{"compound": "SrTiO3 with the perovskite structure", "system": "(111) film clamped to the lattice of LaNiO3, space group C2/m, pseudocubic axes a ≤ b ≤ c", "method": "r2SCAN+rVV10", "remark": "not checked against measurements", "a-axis lattice constant [Å]": 3.848, "b-axis lattice constant [Å]": 3.861, "cell parameter along the c axis [Å]": 3.861, "volume per f.u. [Å3]": 57.30, "average cation–anion–cation bond angle between linked octahedra [deg]": 171.0, "largest cell-angle deviation Δθ_max from 90° [deg]": 1.6}
{"compound": "amorphous In-Ga-Zn oxide (In:Ga:Zn = 1:1:4)", "system": "Ga atom (neighbours O at 1.85, 1.86 and 1.88 Å; nearest metal Zn at 2.87 Å; 1.78 Å from the defect) with the most spin in its sphere at an O vacancy (charge +1; the missing O was bonded to 1 In, 1 Ga and 2 Zn; nearest metals Ga at 1.8 Å, Zn at 2.0 Å, In at 2.5 Å, Zn at 2.6 Å and Ga at 3.2 Å)", "method": "LAK on r2SCAN geometries", "remark": "a learned potential made the glass; this form is never the stable one in HSE06", "s-projected atomic spin population (PAW sphere) [electrons]": 0.080, "l = 1 projected spin population in the atom's PAW augmentation sphere [electrons]": 0.093, "l = 2 spin population in the atom's PAW augmentation sphere [electrons]": 0.007}
{"compound": "clean Ru(0001) surface", "system": "bis(ethylcyclopentadienyl)ruthenium adsorbed on a full inhibitor layer of C6H6 (bound by C6H6 → C6H6*; 2.5 per nm²), 1.57 nm² cell", "method": "transition-state theory on r2SCAN+rVV10", "remark": "not checked against measurements; with estimated vibrations", "Arrhenius activation energy Ea,des for desorption of the intact molecule, T = 250 °C [eV]": 0.70, "log10 of the attempt frequency for molecular desorption in s⁻¹ at 250 °C": 18.2, "log10 of the molecular desorption rate constant in s⁻¹ at 150 °C": 9.9, "log10 of the molecular desorption rate constant in s⁻¹ at 250 °C": 11.5, "log10 of the molecular desorption rate constant in s⁻¹ at 350 °C": 12.6}
{"compound": "thermal ALD of NbSi2 on its own Si-terminated (10-12) face with Nb(N(CH3)2)5 in the first half-cycle and SiH4 in the second", "system": "doses: 10 Pa for 2 s then 100 Pa for 10 s, with 5 s purges", "method": "a mean-field microkinetic model on rev-vdW-DF2 (worse than guessing on published processes)", "remark": "this model missed its lab check; growth from the precursor alone may be false; the model has no sink for the precursor's carbon, so any that stays limits growth; saturation is unsure, as dense layers rebuild the surface; no growth of NbSi2, with solid Si3N4 favoured; that may be false, as this functional puts deposition too far uphill; not yet steady", "net Nb GPC at 100 °C [atoms/nm²]": 0.00, "net Si GPC at 100 °C [atoms/nm²]": 0.00}
{"compound": "an isolated pair of neutral Ga and Rh atoms", "system": "lowest electronic state found, positive if the Rh end is positive", "method": "scalar-relativistic r2SCAN", "dipole moment with the atoms 1.3 Å apart [D]": 1.16, "dipole moment with the atoms 1.4 Å apart [D]": 1.08, "dipole moment with the atoms 1.5 Å apart [D]": 0.99, "dipole moment with the atoms 1.6 Å apart [D]": 0.97, "dipole moment with the atoms 1.8 Å apart [D]": 1.03, "dipole moment with the atoms 2 Å apart [D]": 1.09}
{"compound": "intermetallic Al3Nb", "space_group": "I4/mmm", "system": "vacancy-mediated Al self-diffusion jump, 2.88 Å jump with fractional vector -0.5, 0, -0.25, from the 2b Al site to the 4d Al site, D022 structure", "method": "r²SCAN", "remark": "not checked against measurements", "energy barrier Eb [eV]": 0.87, "energy barrier for the reverse jump [eV]": 1.32}
{"compound": "CuCl (bulk)", "space_group": "F-43m", "system": "etch reaction CuCl(s) + NH3(g) → Cu(NH2)(g) + HCl(g)", "method": "ωB97M-V//r2SCAN+rVV10", "remark": "only r2SCAN+rVV10 has a lab check's verdict", "overall reaction energy, normalized per atom removed [eV]": 3.86}
{"compound": "clean Si(001)-2x1", "system": "reaction AsH3(g) → AsH2* + H* (dissociative adsorption; AsH2 goes to the Si atom and H to the P atom) at the two atoms of one dimer (bare Si and bare P), 2.36 nm² cell", "method": "HSE06-D3(BJ)//r2SCAN+rVV10", "remark": "r2SCAN+rVV10 missed its lab check on barriers; its electronic state is in doubt; the adsorbed state is at another site", "energy barrier measured from the adsorbed state [eV]": 1.06}
{"compound": "isolated neutral Ti–In atom pair", "system": "lowest electronic state found, relative to the separate atoms", "method": "scalar-relativistic Hartree-Fock", "remark": "not checked against measurements", "interaction energy ΔE_int at 0.6 Å [eV]": 1033.7, "interaction energy ΔE_int at 0.7 Å [eV]": 592.3, "interaction energy ΔE_int at 0.8 Å [eV]": 360.3, "interaction energy ΔE_int at 0.9 Å [eV]": 231.3, "interaction energy ΔE_int at 1 Å [eV]": 153.9, "interaction energy ΔE_int at 1.1 Å [eV]": 104.6}
{"compound": "amorphous-phase HfO2, θ(F) = 6.7 nm⁻²", "system": "etch step *HfF4 + HF(g) → *HfF4-F + H (on 1 O) (HF splitting its H-F bond), at a site where one Hf atom starts bonded to O at 1.96, O at 2.03, O at 2.03, F at 2.16, F at 2.18, F at 2.25, F at 2.43 Å, 1.19 nm² cell", "method": "HSE06-D3(BJ)//r2SCAN+rVV10", "remark": "not checked against measurements; one patch of a glass that a learned potential made; one site of one small amorphous model; other bonds change too; the product isn't quite the equation's; the surface is metastable, as it has a lower form", "reaction energy from the separated reactants to the product [eV]": -0.78}
{"compound": "wurtzite Al0.75Sc0.25N with Si on 6.25% of the cation sites and compensating vacancies on 2.08% of the cation sites", "system": "(0001) film at 0% biaxial strain, one quasi-random Al32Sc12Si3N48 cell", "method": "r²SCAN", "remark": "the same calculation in r2SCAN+rVV10 missed its lab check", "k_t² [%]": 14.8}
{"compound": "gas-phase reaction Fe(CO)4(CNMe) → Fe(CO)3(CNMe) + CO", "system": "CNMe: methyl isocyanide", "method": "CCSD(T)//PBE0-D3(BJ)", "remark": "a ground state's spin is unsure; a large T1 diagnostic", "reaction enthalpy for bond cleavage at 298 K [kJ/mol]": 180.7}
{"compound": "clean InP(110) surface", "system": "surface P atom (bonded to 3 In, and to Mo of the adsorbate; 0.4 Å below the adsorbate-free surface's top heavy atom) beside the adsorbed product of the step MoO2Cl2 → MoO2Cl* + Cl*, coverage 0.68 per nm²", "method": "r2SCAN+rVV10", "remark": "the product may have lower forms", "shortest P–In bond length [Å]": 2.61, "longest P–In bond length [Å]": 2.73, "P(surface)-Mo(adsorbate) bond distance [Å]": 2.35}
{"compound": "lone chlorine adatom on otherwise adsorbate-free β-Mo2N(001)", "method": "RPBE", "remark": "the same calculation in r2SCAN+rVV10 missed its lab check on barriers", "minimum activation energy for surface diffusion by hopping [eV]": 0.078, "hopping diffusion barrier E_hop along the next-easiest direction after the easiest [eV]": 0.139}
{"compound": "bilayer of H-MoSTe (S-Mo-Te from the bottom) on MoSe2 in AbA BcB stacking", "system": "sites lettered from the bottom, anions in capitals, strained to a common lattice", "method": "HSE06 on r2SCAN+rVV10 geometries", "remark": "not checked against measurements", "E_VBM(Γ) − E_vac (top side) [eV]": -4.012, "proportion of the valence-band-edge state localised in layer 1 from the bottom [%]": 56, "proportion of the valence-band-edge state localised in layer 2 from the bottom [%]": 44, "energy of the conduction band bottom at 0.56 of the Γ-to-K line with the top-side vacuum level set to zero [eV]": -3.131, "contribution of layer 1 from the bottom to the conduction band minimum [%]": 2, "contribution of layer 2 from the bottom to the conduction band minimum [%]": 98}
{"compound": "rearranged F-containing amorphous SiO2 after adsorption of 1.4 HF/nm²", "system": "removal of one surface atom as H2O(g), 1.45 nm² cell", "method": "HSE06//r2SCAN+rVV10", "remark": "not checked against measurements; a rebuilt layer, which a real surface needn't reach; an upper bound; one patch of a glass that a learned potential made", "E_rem, lowest value among the sites found, any ligands sourced from the surface [eV]": 5.88}
{"compound": "monoclinic ZrO2", "system": "substitutional gallium on the zirconium site, with the pure elements as reservoirs", "method": "HSE06", "remark": "a hybrid suits this metal reservoir poorly; not checked against measurements", "defect formation energy at mid-gap [eV]": 6.46, "preferred defect charge q with the electron chemical potential at mid-gap [e]": -1, "defect formation energy ΔHD,q (q = +1, EF = EV) [eV]": 6.63, "defect formation energy ΔHD,q (q = -1, EF = EV) [eV]": 9.10}
{"compound": "gallium nitride GaN", "space_group": "P63mc", "system": "threading dislocation with b = 1/3⟨11-23⟩ (mixed type), Burgers vector 1/3⟨11-23⟩, line along [0001], glide plane (1-100), lowest core structure found, dipole array with cores 17 Å apart", "method": "r²SCAN", "remark": "not checked against measurements; microscopy shows another core structure", "most acute bond angle at the dislocation core [deg]": 81, "max. bond angle in the core region [deg]": 143}
{"compound": "clean tungsten (110) versus OH-terminated amorphous HfO2 (6.7 OH/nm²)", "system": "initial uptake of tetrakis(dimethylamido)hafnium after the inhibitor (dimethylamino)trimethylsilane (100 Pa; a layer with a one-molecule gap in each cell wherever it stays), precursor at 10 Pa", "method": "transition-state theory on rev-vdW-DF2//r2SCAN+rVV10 (no better than guessing on published processes)", "remark": "this method missed its lab check on sticking probabilities; first steps on ideal surfaces, not a film's selectivity; one patch of a glass that a learned potential made; this approach missed its lab check on selectivity; uptake on HfO2 is rough; uptake on W(110) may be too high", "base-10 logarithm of the uptake rate on W(110) relative to HfO2 at 150 °C": 3.1, "base-10 logarithm of the uptake rate on W(110) relative to HfO2 at 250 °C": 4.3}
{"compound": "a free-standing (-101) film of 8 cation layers cut from monoclinic (P21/c) Hf0.5Zr0.5O2", "system": "Hf and Zr in alternate planes, with 3 HF taken up on each face per 35 Å² cell", "method": "r2SCAN+rVV10", "remark": "not checked against measurements", "average cation Bader charge in cation layer 1 from the surface (averaged over both surfaces) [e]": 2.72, "average cation Bader charge in cation layer 2 from the surface (averaged over both surfaces) [e]": 2.67, "average cation Bader charge in cation layer 3 from the surface (averaged over both surfaces) [e]": 2.66, "average cation Bader charge in cation layer 4 from the surface (averaged over both surfaces) [e]": 2.66}
{"compound": "SiO2 on Si(001) under 1.5% biaxial tension", "system": "O atom (bonded to 3 Si at 1.75 to 1.92 Å; 2.6 Å from the defect's centre; 1.6 Å into the Si from the interface) at interstitial H (charge +1; 0.4 Å into the amorphous SiO2 from the interface) in a stack", "method": "PBEsol ΔSCF on HSE06 geometries", "remark": "atoms' shifts narrowly missed their lab check; one small model of the interface; includes a wider rearrangement of the stack; a final state kept from drawing electrons into an empty level; includes this model's interface dipole", "O 1s XPS peak shift toward higher binding energy from the average position inside the amorphous SiO2 before the defect is introduced [eV]": 0.25, "initial-state part of ΔEB(O 1s) w.r.t. the mean EB of interior sites in amorphous SiO2 with the defect absent [eV]": 2.15, "final-state contribution to the O 1s core-level shift relative to the mean line inside defect-free amorphous SiO2 [eV]": -1.90}
{"compound": "the reaction cyclo[CH(SiH2)CHCHCHCH]* → (Cp)* + SiH2* on Si-terminated Mo3Si(110)", "method": "rev-vdW-DF2", "remark": "not checked against measurements", "ΔrE for separately adsorbed species [eV]": -0.04}
{"compound": "low-density amorphous InGaZnO4 (5.53 g/cm³)", "system": "In atom (bonded to 5 O at 2.10 to 2.28 Å), defect-free, quenched sample 5", "method": "HSE06 on r2SCAN geometries", "remark": "such values missed their lab check, which had only other elements; a learned potential made the glass", "C_Q (e²qQ/h) of ¹¹⁵In [MHz]": -198}
{"compound": "CH2CH2CHC/Rh(211)", "method": "rev-vdW-DF2", "remark": "this method missed its lab check", "formation energy with CH4(g) and H2(g) as reference states [eV]": 2.91}